crystal	symmetry	case	method	remark	result
V5Se4	I4/m	-	CHGNet 0.3.0 (machine-learned potential)	-	Hill shear modulus 20.50 GPa; VRH-averaged elastic modulus E 55.65 GPa; elastic stiffness coefficient c11 84.02 GPa; elastic stiffness coefficient c12 63.44 GPa; elastic stiffness coefficient c13 48.27 GPa; elastic stiffness coefficient c33 96.78 GPa
Mg2Co2Ga	Immm, #71	-	PET-OMat-S (machine-learned potential)	-	Hill shear modulus 36.44 GPa; VRH-averaged elastic modulus E 95.90 GPa; ν (Hill average) 0.316; longitudinal sound velocity v_l (polycrystalline) 5.152 km/s; isotropic aggregate V_S 2.673 km/s; θ_D from elastic constants 358.2 K
SrCa2TeN4	Pmn2_1, #31	-	PET-MAD-S 1.6 (machine-learned potential)	-	Hill shear modulus 25.95 GPa; VRH-averaged elastic modulus E 70.03 GPa; ν (Hill average) 0.350; longitudinal sound velocity v_l (polycrystalline) 5.307 km/s; isotropic aggregate V_S 2.552 km/s; θ_D from elastic constants 324.1 K
K2PbSnGeTe4	Cm, #8	-	PET-MAD-S 1.6 (machine-learned potential)	-	Hill shear modulus 10.76 GPa; VRH-averaged elastic modulus E 27.35 GPa; ν (Hill average) 0.271; longitudinal sound velocity v_l (polycrystalline) 2.565 km/s; isotropic aggregate V_S 1.438 km/s; θ_D from elastic constants 145.7 K
In3Al2P2Sb3	R3m, #160	-	PET-OMat-S (machine-learned potential)	-	Hill shear modulus 25.42 GPa; VRH-averaged elastic modulus E 64.88 GPa; elastic stiffness coefficient c11 84.79 GPa; elastic stiffness coefficient c12 31.20 GPa; elastic stiffness coefficient c13 26.58 GPa; elastic stiffness coefficient c33 96.90 GPa
TaW2Ge	Ama2, #40	-	SevenNet-0 (machine-learned potential)	-	Hill shear modulus 84.56 GPa; VRH-averaged elastic modulus E 229.1 GPa; ν (Hill average) 0.355; longitudinal sound velocity v_l (polycrystalline) 4.812 km/s; isotropic aggregate V_S 2.284 km/s; θ_D from elastic constants 304.2 K
CoAl4Cu3	P3m1	-	PET-OMat-S (machine-learned potential)	-	Hill shear modulus 43.99 GPa; VRH-averaged elastic modulus E 117.0 GPa; elastic stiffness coefficient c11 166.4 GPa; elastic stiffness coefficient c12 92.75 GPa; elastic stiffness coefficient c13 71.78 GPa; elastic stiffness coefficient c33 233.8 GPa
Ca2SeF2	P-3m1, #164	on the lattice of Ca2SF2	r2SCAN	-	Hill shear modulus 44.27 GPa; VRH-averaged elastic modulus E 113.4 GPa; elastic stiffness coefficient c11 128.7 GPa; elastic stiffness coefficient c12 52.85 GPa; elastic stiffness coefficient c13 65.35 GPa
Pb2ZnS3	Immm	-	LDA	-	Hill shear modulus 17.62 GPa; VRH-averaged elastic modulus E 48.80 GPa; ν (Hill average) 0.385; longitudinal sound velocity v_l (polycrystalline) 3.561 km/s; isotropic aggregate V_S 1.541 km/s; θ_D from elastic constants 186.4 K
Ir3Co4Ni	P4mm, #99	-	MACE-MPA-0 (machine-learned potential)	-	Hill shear modulus 128.2 GPa; VRH-averaged elastic modulus E 329.4 GPa; elastic stiffness coefficient c11 454.8 GPa; elastic stiffness coefficient c12 125.3 GPa; elastic stiffness coefficient c13 198.3 GPa; elastic stiffness coefficient c33 342.5 GPa
Ta12CoRh3	Fm-3	-	PET-OMat-S (machine-learned potential)	-	Hill shear modulus 82.74 GPa; VRH-averaged elastic modulus E 218.8 GPa; elastic stiffness coefficient c11 390.4 GPa; elastic stiffness coefficient c12 112.9 GPa; elastic stiffness coefficient c44 57.74 GPa; ν (Hill average) 0.322
LiTiRhSn	F-43m	on the lattice of LiZrRhSn	MACE-MPA-0 (machine-learned potential)	-	Hill shear modulus 34.77 GPa; VRH-averaged elastic modulus E 91.76 GPa; elastic stiffness coefficient c11 115.2 GPa; elastic stiffness coefficient c12 69.46 GPa; elastic stiffness coefficient c44 46.03 GPa; ν (Hill average) 0.320
WSn2	Fddd, #70	-	PBEsol	-	Hill shear modulus 80.23 GPa; VRH-averaged elastic modulus E 202.0 GPa; ν (Hill average) 0.259; longitudinal sound velocity v_l (polycrystalline) 4.655 km/s; isotropic aggregate V_S 2.656 km/s; θ_D from elastic constants 321.1 K
CdZn3Se4	P-4m2, #115	-	Stillinger-Weber (force field)	-	Hill shear modulus 28.75 GPa; VRH-averaged elastic modulus E 74.66 GPa; elastic stiffness coefficient c11 111.1 GPa; elastic stiffness coefficient c12 34.98 GPa; elastic stiffness coefficient c13 43.67 GPa; elastic stiffness coefficient c33 89.49 GPa
Nb5W4Ta	P4/mmm, #123	-	r2SCAN	doubtful	Hill shear modulus 60.51 GPa; VRH-averaged elastic modulus E 166.7 GPa; elastic stiffness coefficient c44 45.60 GPa; ν (Hill average) 0.378; longitudinal sound velocity v_l (polycrystalline) 4.787 km/s; isotropic aggregate V_S 2.122 km/s
RbCuInF6	P-31m, #162	-	SevenNet-0 (machine-learned potential)	-	Hill shear modulus 7.19 GPa; VRH-averaged elastic modulus E 19.51 GPa; highest zone-center phonon frequency of the computed cell 399.0 1/cm; energy difference ΔE with respect to the P312 ordered configuration 77.59 meV atom⁻¹; ν (Hill average) 0.356; longitudinal sound velocity v_l (polycrystalline) 2.954 km/s
Pt7Al	Fm-3m, #225	-	MACE-MPA-0 (machine-learned potential)	-	Hill shear modulus 71.28 GPa; VRH-averaged elastic modulus E 195.3 GPa; elastic stiffness coefficient c11 314.1 GPa; elastic stiffness coefficient c12 219.4 GPa; elastic stiffness coefficient c44 93.79 GPa; ν (Hill average) 0.370
KFeAlH6	P312, #149	-	MACE-MPA-0 (machine-learned potential)	-	Hill shear modulus 27.08 GPa; VRH-averaged elastic modulus E 69.61 GPa; elastic stiffness coefficient c11 138.4 GPa; elastic stiffness coefficient c12 47.29 GPa; elastic stiffness coefficient c13 26.12 GPa; elastic stiffness coefficient c33 60.00 GPa
Hf3VMoC5	Cm, #8	-	PET-OMat-S (machine-learned potential)	-	Hill shear modulus 167.5 GPa; VRH-averaged elastic modulus E 411.7 GPa; ν (Hill average) 0.229; longitudinal sound velocity v_l (polycrystalline) 6.628 km/s; isotropic aggregate V_S 3.931 km/s; θ_D from elastic constants 576.4 K
ZnAlSbSe	R3m	-	MACE-MPA-0 (machine-learned potential)	-	Hill shear modulus 22.22 GPa; VRH-averaged elastic modulus E 57.89 GPa; elastic stiffness coefficient c11 79.93 GPa; elastic stiffness coefficient c12 33.62 GPa; elastic stiffness coefficient c13 28.64 GPa; elastic stiffness coefficient c33 98.90 GPa
Hf5ZrSe3	R3, #146	on the lattice of Hf5ZrS3	MACE-MPA-0 (machine-learned potential)	-	Hill shear modulus 76.09 GPa; VRH-averaged elastic modulus E 205.2 GPa; elastic stiffness coefficient c11 341.7 GPa; elastic stiffness coefficient c12 176.5 GPa; elastic stiffness coefficient c13 174.1 GPa; elastic stiffness coefficient c33 303.6 GPa
ScMnGa	P4/nmm, #129	-	PBEsol	-	Hill shear modulus 36.61 GPa; VRH-averaged elastic modulus E 97.26 GPa; elastic stiffness coefficient c11 110.4 GPa; elastic stiffness coefficient c12 92.99 GPa; elastic stiffness coefficient c13 75.17 GPa; elastic stiffness coefficient c33 144.6 GPa
Hg2Zn3Se4Te	R3m	-	SevenNet-l3i5 (machine-learned potential)	-	Hill shear modulus 16.74 GPa; VRH-averaged elastic modulus E 44.99 GPa; elastic stiffness coefficient c11 72.91 GPa; elastic stiffness coefficient c12 35.90 GPa; elastic stiffness coefficient c13 32.23 GPa; elastic stiffness coefficient c33 86.85 GPa
LiLa2AuO2Te2	P-4m2, #115	-	MACE-MPA-0+D3(BJ) (machine-learned potential)	-	Hill shear modulus 25.71 GPa; VRH-averaged elastic modulus E 68.50 GPa; elastic stiffness coefficient c11 126.7 GPa; elastic stiffness coefficient c12 50.16 GPa; elastic stiffness coefficient c13 50.49 GPa; elastic stiffness coefficient c33 76.73 GPa
MgZrPd2	P63/mmc	-	EAM (force field)	doubtful: it relaxed to a cell whose proportions differ from the given one's by over 8%	Hill shear modulus 25.15 GPa; VRH-averaged elastic modulus E 70.50 GPa; structural energy difference relative to the Fm-3m form 170.7 meV atom⁻¹; ν (Hill average) 0.402; longitudinal sound velocity v_l (polycrystalline) 4.634 km/s; isotropic aggregate V_S 1.879 km/s
BaAg2Pd	Cmcm	-	PET-OMat-S (machine-learned potential)	-	Hill shear modulus 14.93 GPa; VRH-averaged elastic modulus E 38.87 GPa; ν (Hill average) 0.302; longitudinal sound velocity v_l (polycrystalline) 2.663 km/s; isotropic aggregate V_S 1.419 km/s; θ_D from elastic constants 159.9 K
MgHgSeTe	Pmm2	-	PET-MAD-S 1.6 (machine-learned potential)	-	Hill shear modulus 10.84 GPa; VRH-averaged elastic modulus E 29.94 GPa; ν (Hill average) 0.381; longitudinal sound velocity v_l (polycrystalline) 3.134 km/s; isotropic aggregate V_S 1.374 km/s; θ_D from elastic constants 146.7 K
NaBaCdSb	F-43m, #216	-	LDA	-	Hill shear modulus 11.29 GPa; VRH-averaged elastic modulus E 30.19 GPa; elastic stiffness coefficient c11 47.64 GPa; elastic stiffness coefficient c12 22.48 GPa; elastic stiffness coefficient c44 10.50 GPa
Y2HfTaZn12	P-6m2, #187	-	MACE-MPA-0 (machine-learned potential)	-	Hill shear modulus 33.84 GPa; VRH-averaged elastic modulus E 89.10 GPa; elastic stiffness coefficient c11 115.0 GPa; elastic stiffness coefficient c12 65.61 GPa; elastic stiffness coefficient c13 54.12 GPa; elastic stiffness coefficient c33 153.1 GPa
BaHgAsF	P4/nmm, #129	-	PET-MAD-S 1.6 (machine-learned potential)	-	Hill shear modulus 19.48 GPa; VRH-averaged elastic modulus E 50.64 GPa; elastic stiffness coefficient c11 86.67 GPa; elastic stiffness coefficient c12 19.85 GPa; elastic stiffness coefficient c13 31.64 GPa; elastic stiffness coefficient c33 48.99 GPa
BaBiPO6	P312, #149	-	LDA	-	Hill shear modulus 41.45 GPa; VRH-averaged elastic modulus E 110.2 GPa; elastic stiffness coefficient c11 211.8 GPa; elastic stiffness coefficient c12 118.8 GPa; elastic stiffness coefficient c13 61.44 GPa
Sc4RuPd2Zn	R-3m, #166	-	PET-OMat-S (machine-learned potential)	-	Hill shear modulus 44.10 GPa; VRH-averaged elastic modulus E 115.8 GPa; elastic stiffness coefficient c11 163.1 GPa; elastic stiffness coefficient c12 80.13 GPa; elastic stiffness coefficient c13 68.65 GPa; elastic stiffness coefficient c33 170.0 GPa